* CsCuF3 in P4/mbm, (100) surface plane, 12.9 Å film: r2SCAN electron affinity χ 5.6 eV
* MgCuAgZn6 in Cm: HSE06 DOS within ~0.4 eV of EF 0.224 states/eV per atom